compound	space group	case	method	remark	result
BaSP2O8	C2/m	-	r2SCANh	-	computed band gap E_g 3.53 eV
orthorhombic CH₄N₂S (thiourea)	P2₁2₁2	under 0.5 GPa pressure	AK13	doubtful	directionally averaged hole effective mass (harmonic mean) 2.635 m_0
orthorhombic Ti₂BN	Cmcm	uniaxially strained by +1.5% along [010]	AM05	-	electronic DOS in a window of about ±0.2 eV centered on the Fermi energy 0.370 states/eV per atom
trigonal Ca₂Al₂Te₅	P3̄m1	(0001) biaxial strain, ε = +1.6%	HSE06+D3	-	computed minimum direct band gap 0.949 eV; E(ε) − E(0) 4.076 meV per atom; average in-plane stress (tensile positive) 1.117 GPa
CsSrBr3	P4/mbm	-	HSE06 hybrid DFT	-	median energy of optical excitations 9.952 eV
triclinic C₄N₅Te₃	P1̄	-	optPBE-vdW	-	volume 17.4 Å^3/atom
Mg3LiHg2	P4/mmm	-	HSE06 hybrid DFT	doubtful: it includes the strain energy of another functional's geometry	heat of formation -0.23 eV/atom
cubic ordered Ge₀.₈₇₅Si₀.₁₂₅	P4̄3m	-	optB88-vdW	doubtful: it includes the strain energy of another functional's geometry	heat of formation 0.01 eV/atom
monoclinic SrLaAgSe₃	C2/m	(010) biaxial strain, ε = -0.75%	PBEsol+D3(BJ)	-	computed minimum direct band gap 0.952 eV
trigonal Ta₂Ti₂Cu₃	P3m1	-	GGA-PBEsol	-	electronic DOS in a window of about ±0.2 eV centered on the Fermi energy 1.058 states/eV per atom
rhombohedral Pb₂IrBiO₆	R3̄	-	GGA-PBEsol	-	density ρ 10.57 g/cm3; mean distance to the closest neighbouring atom 2.112 Å; unit-cell parameter a 6.036 Å; c-axis lattice parameter 13.62 Å; mean distance between the lead site and the 5 closest atoms 2.512 Å
tetragonal AuCuIn₂O₂Se₂	P4̄m2	with the lattice vectors of AuCuBi₂O₂Se₂	TM	-	electronic DOS in a window of about ±0.2 eV centered on the Fermi energy 0.280 states/eV per atom
triclinic ICl₃ (iodine trichloride)	P1̄	-	TASK	doubtful	electron effective mass 1.01 m_0
rhombohedral YZrTiNi₉	R3m	(0001) biaxial strain, ε = +2%	r2SCAN meta-GGA	-	electronic DOS in a window of about ±0.4 eV centered on the Fermi energy 1.048 states/eV per atom; E(ε) − E(0) 10.41 meV per atom; average in-plane stress (tensile positive) 6.078 GPa
rhombohedral Pd₃Cu₂	R3̄m	-	HSE12	-	electronic DOS in a window of about ±0.2 eV centered on the Fermi energy 0.399 states/eV per atom
tetragonal XeF₂ (xenon difluoride)	I4/mmm	uniaxially strained by +1.5% along [001]	DD-PBE0	-	computed band gap E_g 7.28 eV
rhombohedral Cs₂LuScS₄	R3̄m	-	r2SCAN meta-GGA	-	Debye temperature derived from elastic moduli 279.3 K
monoclinic ordered RuAs₁.₅P₀.₅	Pm	-	r2SCAN meta-GGA	-	median energy of optical excitations 3.755 eV
rhombohedral HgZnSSe	R3m	(0001) biaxial strain, ε = +3%	Stillinger-Weber (force field)	-	lowest zone-centre optic mode frequency (negative when imaginary) 74.46 1/cm
tetragonal Ba₂ZrS₂Te₂	I4/mmm	uniaxially strained by -1.5% along [001]	SevenNet-0 (machine-learned potential)	-	volume 32.0 Å^3/atom
orthorhombic Ta₁₁Mn	Cmmm	-	r2SCAN meta-GGA	-	density ρ 16.20 g/cm3; mean distance to the closest neighbouring atom 2.781 Å; unit-cell parameter a 4.627 Å; unit cell dimension b 13.82 Å; c-axis lattice parameter 6.559 Å; mean distance between the manganese site and the 8 closest atoms 2.761 Å
trigonal Ba₃SrGe₂O₆	P3̄m1	(101̄0) biaxial strain, ε = -2%	GGA-PBEsol	-	volume 18.0 Å^3/atom
rhombohedral AuSbO₂	R3̄m	-3% equibiaxial strain in (0001), other strain components zero	r2SCAN meta-GGA	-	min. Sb–1NN distance 2.277 Å; longest Sb–X distance (X = first-shell neighbor) 2.277 Å
WAs2	I4/mcm	-	r2SCAN meta-GGA	-	density ρ 10.99 g/cm3; mean distance to the closest neighbouring atom 2.557 Å; unit-cell parameter a 5.928 Å; c-axis lattice parameter 5.738 Å; mean distance between the arsenic site and the 5 closest atoms 2.641 Å
tetragonal TiIr	-	uniaxially strained by -0.8% along [001]	DFT-LDA	-	electronic DOS in a window of about ±0.2 eV centered on the Fermi energy 1.014 states/eV per atom; mean Fermi speed 4.173 10⁵ m/s
orthorhombic FeGa₂	Fddd	-	r2SCAN meta-GGA	doubtful: it includes the strain energy of another functional's geometry	heat of formation 0.08 eV/atom
Al2Se3S2	Cm	-	GGA-PBEsol	-	electron effective mass 0.61 m_0
PtN2	Pa-3	+1.6% biaxial strain in the (001) plane	r2SCAN+D3(BJ)+SOC	-	electron effective mass 0.40 m_0
tetragonal WO₃ (tungsten trioxide)	P4̄2₁m	(110) biaxial strain, ε = +0.5%	r2SCAN meta-GGA	doubtful	directionally averaged hole effective mass (harmonic mean) 1.655 m_0
trigonal Ga₂Al₄AsSb₅	P3m1	-	GGA-PBEsol	-	Debye temperature derived from elastic moduli 282.7 K
rhombohedral Mg₂BiSbO₆	R3̄	-	HSE06 hybrid DFT	-	density ρ 6.289 g/cm3; mean distance to the closest neighbouring atom 2.035 Å; unit-cell parameter a 5.506 Å; c-axis lattice parameter 14.34 Å; mean distance between the magnesium site and the 6 closest atoms 2.156 Å
FeGaAl	P42/mmc	-	SevenNet-l3i5 (machine-learned potential)	not the ground state	arithmetic mean of the Voigt and Reuss shear moduli 60.15 GPa; isotropic Young's modulus in the Voigt–Reuss–Hill (VRH) scheme 154.5 GPa; second-order elastic constant C11 210.3 GPa; second-order elastic constant C12 33.80 GPa; second-order elastic constant C13 86.45 GPa; second-order elastic constant C33 265.6 GPa